Computed values

* a-Ga-Zn-O (cation ratio Ga:Zn = 5:1), Ga atom (bonded to 4 O; 2.31 Å from the defect) at interstitial H (charge +1; as a hydroxyl; nearest metals Ga at 2.3 Å, Ga at 2.5 Å, Zn at 2.6 Å, Ga at 2.6 Å and Zn at 3.1 Å): LAK on r2SCAN geometries (remark: such values missed their lab check; a learned potential made the glass) ⁷¹Ga quadrupole coupling C_Q (eQV_zz/h) -24.3 MHz
* amorphous Ga2O3 (a-Ga2O3), Ga atom (bonded to 4 O; 3.38 Å from the defect) at an O vacancy holding one H (charge +1; as H on metal; the missing O was bonded to 3 Ga; nearest metals Ga at 1.7 Å, Ga at 2.1 Å, Ga at 2.3 Å, Ga at 3.3 Å and Ga at 3.3 Å): r²SCAN (remark: such values missed their lab check; a learned potential made the glass) ⁷¹Ga quadrupole coupling C_Q (eQV_zz/h) -11.8 MHz, quadrupole asymmetry parameter η 0.71
* amorphous In-Ga-Zn oxide (In:Ga:Zn = 3:2:1), Ga atom (bonded to 4 O; 3.59 Å from the defect) at interstitial H (charge +1; as a hydroxyl; nearest metals Ga at 2.5 Å, In at 2.6 Å, In at 2.8 Å, In at 3.1 Å and In at 3.3 Å): LAK on r2SCAN geometries (remark: such values missed their lab check; a learned potential made the glass) ⁷¹Ga quadrupole coupling C_Q (eQV_zz/h) -15.1 MHz
* a-In-Ga-O (cation ratio In:Ga = 1:2), Ga atom (bonded to 4 O; 3.87 Å from the defect) at interstitial H (charge -1; as H on metal; nearest metals Ga at 1.6 Å, Ga at 2.0 Å, Ga at 2.9 Å, Ga at 3.0 Å and In at 3.1 Å): r²SCAN (remark: such values missed their lab check; a learned potential made the glass; usually not the lowest form at this charge) ⁷¹Ga quadrupole coupling C_Q (eQV_zz/h) -4.4 MHz, quadrupole asymmetry parameter η 0.66
* a-In-Ga-O (cation ratio In:Ga = 1:1), Ga atom (bonded to 5 O at 1.90 to 2.09 Å), quenched sample no. 6, free of defects: r²SCAN (remark: such values missed their lab check; a learned potential made the glass) ⁷¹Ga quadrupole coupling C_Q (eQV_zz/h) 15.2 MHz, quadrupole asymmetry parameter η 0.75
* amorphous Ga-Zn oxide (Ga:Zn = 1:1), Ga atom (bonded to 4 O at 1.84 to 1.88 Å), defect-free, quenched sample 4: HSE06 on r2SCAN geometries (remark: such values missed their lab check; a learned potential made the glass) ⁷¹Ga quadrupole coupling C_Q (eQV_zz/h) 15.7 MHz
* a-In-Ga-O (cation ratio In:Ga = 1:5), Ga atom (bonded to 4 O; 3.97 Å from the defect) at an O vacancy holding one H (charge -1; as H on metal; the missing O was bonded to 3 Ga; nearest metals Ga at 2.0 Å, Ga at 2.2 Å, Ga at 2.2 Å, Ga at 3.4 Å and In at 3.5 Å): HSE06 on r2SCAN geometries (remark: such values missed their lab check; a learned potential made the glass; it may ionize in a larger cell; metals trap two of the electrons, and in HSE06 such forms are almost never as stable as charge +1) ⁷¹Ga quadrupole coupling C_Q (eQV_zz/h) 16.2 MHz
* a-Ga-Zn-O (cation ratio Ga:Zn = 1:5), Ga atom (bonded to 4 O; 3.96 Å from the defect) at interstitial H (charge -1; as a hydroxyl; nearest metals Zn at 2.5 Å, Zn at 2.5 Å, Zn at 3.3 Å, Zn at 3.4 Å and Zn at 3.6 Å): r²SCAN (remark: such values missed their lab check; a learned potential made the glass; it may ionize in a larger cell; metals trap two of the electrons, and in HSE06 such forms are almost never as stable as charge +1) ⁷¹Ga quadrupole coupling C_Q (eQV_zz/h) 13.3 MHz, quadrupole asymmetry parameter η 0.89
* amorphous InGaZnO4 of low density (5.24 g/cm³), Ga atom (bonded to 4 O; 3.78 Å from the defect) at an O vacancy with one H 3.7 Å away (charge -1; as H on metal; the missing O was bonded to 1 In and 2 Zn; the metals nearest to the vacant site are In at 1.7 Å, Zn at 1.8 Å, Zn at 1.9 Å, Zn at 2.5 Å and Zn at 3.2 Å): LAK on r2SCAN geometries (remark: such values missed their lab check; a learned potential made the glass; metals trap two of the electrons, and in HSE06 such forms are almost never as stable as charge +1) ⁷¹Ga quadrupole coupling C_Q (eQV_zz/h) 14.2 MHz
* amorphous InGaZnO_x (In/Ga/Zn molar ratio 2/3/1), Ga atom (bonded to 5 O at 1.85 to 2.02 Å), quenched sample no. 8, free of defects: HSE06 on r2SCAN geometries (remark: such values missed their lab check; a learned potential made the glass) ⁷¹Ga quadrupole coupling C_Q (eQV_zz/h) -14.1 MHz
* amorphous InGaZnO_x (In/Ga/Zn molar ratio 2/1/1), Ga atom (bonded to 4 O; 2.97 Å from the defect) at an O vacancy holding one H (charge +1; as H on metal; the missing O was bonded to 3 In and 1 Zn; nearest metals In at 2.0 Å, Zn at 2.0 Å, In at 2.3 Å, In at 2.4 Å and Ga at 3.2 Å): HSE06 on r2SCAN geometries (remark: such values missed their lab check; a learned potential made the glass; the sign means little, as η is near 1) ⁷¹Ga quadrupole coupling C_Q (eQV_zz/h) -15.4 MHz
* amorphous InGaZnO_x (In/Ga/Zn molar ratio 1/1/2), Ga atom (neighbours O at 1.87, 1.89, 1.91 and 2.17 Å; H at 1.69 Å; nearest metal Zn at 2.93 Å; 1.69 Å from the defect) at an O vacancy with one H 2.4 Å away (charge -1; as H on metal; the missing O was bonded to 1 In, 1 Ga and 2 Zn; the metals nearest to the vacant site are Zn at 1.5 Å, Zn at 1.6 Å, In at 2.0 Å, Ga at 3.0 Å and Ga at 3.6 Å): LAK on r2SCAN geometries (remark: such values missed their lab check; a learned potential made the glass; it may ionize in a larger cell; metals trap two of the electrons, and in HSE06 such forms are almost never as stable as charge +1; includes a lasting rearrangement of the glass) ⁷¹Ga quadrupole coupling C_Q (eQV_zz/h) 15.4 MHz, quadrupole asymmetry parameter η 0.56
* a-Ga-Zn-O (cation ratio Ga:Zn = 2:1), Ga atom (bonded to 5 O; 2.45 Å from the defect) at interstitial H (charge +1; as a hydroxyl; nearest metals Zn at 2.4 Å, Ga at 2.4 Å, Ga at 2.6 Å, Zn at 2.6 Å and Ga at 2.8 Å): r²SCAN (remark: such values missed their lab check; a learned potential made the glass; includes a lasting rearrangement of the glass) ⁷¹Ga quadrupole coupling C_Q (eQV_zz/h) 5.8 MHz, quadrupole asymmetry parameter η 0.69
* amorphous InGaZnO_x (In/Ga/Zn molar ratio 3/1/1), Ga atom (with a share of the trapped electrons; neighbours O at 1.87, 1.94 and 2.11 Å; nearest metal Zn at 2.33 Å; 1.09 Å from the defect) at an O vacancy with one H 3.9 Å away (charge -1; as H on metal; the missing O was bonded to 2 In and 1 Zn; the metals nearest to the vacant site are Ga at 1.1 Å, Zn at 1.8 Å, Zn at 2.0 Å, In at 3.3 Å and Zn at 3.4 Å): HSE06 on r2SCAN geometries (remark: such values missed their lab check; a learned potential made the glass; it may ionize in a larger cell; metals trap two of the electrons, and in HSE06 such forms are almost never as stable as charge +1; the sign means little, as η is near 1) ⁷¹Ga quadrupole coupling C_Q (eQV_zz/h) 36.6 MHz, quadrupole asymmetry parameter η 0.97
* amorphous InGaZnO_x (In/Ga/Zn molar ratio 1/3/6), Ga atom (bonded to 4 O; 3.87 Å from the defect) at an O vacancy holding one H (charge -1; as H on metal; the missing O was bonded to 1 Ga and 2 Zn; nearest metals Ga at 1.8 Å, Zn at 1.9 Å, Zn at 2.5 Å, Ga at 2.9 Å and Zn at 3.4 Å): LAK on r2SCAN geometries (remark: such values missed their lab check; a learned potential made the glass; it may ionize in a larger cell; metals trap two of the electrons, and in HSE06 such forms are almost never as stable as charge +1; the sign means little, as η is near 1) ⁷¹Ga quadrupole coupling C_Q (eQV_zz/h) -14.9 MHz
* amorphous InGaZnO_x (In/Ga/Zn molar ratio 3/1/2), Ga atom (bonded to 5 O; to 4 O without the defect; 2.88 Å from the defect) at interstitial H (charge -1; as a hydroxyl; nearest metals Zn at 2.4 Å, Zn at 2.5 Å, Ga at 2.9 Å, Ga at 3.2 Å and In at 3.3 Å): LAK on r2SCAN geometries (remark: such values missed their lab check; a learned potential made the glass; it may ionize in a larger cell; metals trap two of the electrons, and in HSE06 such forms are almost never as stable as charge +1; includes a lasting rearrangement of the glass) ⁷¹Ga quadrupole coupling C_Q (eQV_zz/h) 5.1 MHz
* a-Ga-Zn-O (cation ratio Ga:Zn = 1:2), Ga atom (bonded to 4 O; 3.43 Å from the defect) at an O vacancy (charge +2; the missing O was bonded to 1 Ga and 2 Zn; nearest metals Zn at 2.3 Å, Zn at 2.6 Å, Ga at 2.9 Å, Zn at 3.1 Å and Zn at 3.1 Å): HSE06 on r2SCAN geometries (remark: such values missed their lab check; a learned potential made the glass; the sign means little, as η is near 1) ⁷¹Ga quadrupole coupling C_Q (eQV_zz/h) -21.5 MHz
* amorphous InGaZnO_x (In/Ga/Zn molar ratio 1/4/1), Ga atom (bonded to 4 O; 3.30 Å from the defect) at interstitial H (charge +1; as a hydroxyl; nearest metals Ga at 2.4 Å, Ga at 2.4 Å, Ga at 2.8 Å, Zn at 2.9 Å and Ga at 3.0 Å): LAK on r2SCAN geometries (remark: such values missed their lab check; a learned potential made the glass) ⁷¹Ga quadrupole coupling C_Q (eQV_zz/h) -17.4 MHz
* a-In-Ga-O (cation ratio In:Ga = 2:1), Ga atom (bonded to 5 O; 3.35 Å from the defect) at an O vacancy holding two H (charge 0; as two H on metals; the missing O was bonded to 2 In and 2 Ga; nearest metals Ga at 2.0 Å, Ga at 2.0 Å, In at 2.6 Å, In at 2.6 Å and Ga at 3.5 Å): HSE06 on r2SCAN geometries (remark: such values missed their lab check; a learned potential made the glass) ⁷¹Ga quadrupole coupling C_Q (eQV_zz/h) -24.2 MHz
* amorphous InGaZnO_x (In/Ga/Zn molar ratio 5/1/6), Ga atom (bonded to 4 O at 1.81 to 1.88 Å), quenched sample no. 6, free of defects: r²SCAN (remark: such values missed their lab check; a learned potential made the glass) ⁷¹Ga quadrupole coupling C_Q (eQV_zz/h) 10.6 MHz, quadrupole asymmetry parameter η 0.42
* amorphous InGaZnO_x (In/Ga/Zn molar ratio 1/2/1), Ga atom (bonded to 4 O and 1 H; to 4 O without the defect; 1.88 Å from the defect) at interstitial H (charge -1; as H on metal; nearest metals Zn at 1.7 Å, Ga at 1.9 Å, Zn at 2.4 Å, Ga at 2.5 Å and In at 3.4 Å): HSE06 on r2SCAN geometries (remark: such values missed their lab check; a learned potential made the glass; usually not the lowest form at this charge) ⁷¹Ga quadrupole coupling C_Q (eQV_zz/h) -21.8 MHz
* amorphous InGaZnO_x (In/Ga/Zn molar ratio 4/1/1), Ga atom (bonded to 4 O; 3.45 Å from the defect) at an O vacancy holding one H (charge -1; as H on metal; the missing O was bonded to 2 In, 1 Ga and 1 Zn; nearest metals Zn at 2.0 Å, In at 2.2 Å, In at 2.3 Å, Ga at 2.5 Å and Ga at 3.3 Å): HSE06 on r2SCAN geometries (remark: such values missed their lab check; a learned potential made the glass; it may ionize in a larger cell; metals trap two of the electrons, and in HSE06 such forms are almost never as stable as charge +1) ⁷¹Ga quadrupole coupling C_Q (eQV_zz/h) 14.4 MHz